Within B3LYP-D4/C-PCM with no outer waters, aqueous [Mn(NH3)6]²⁺ (octahedral, sextet) is found to have a r(Mn–NH₃) of 2.305 Å.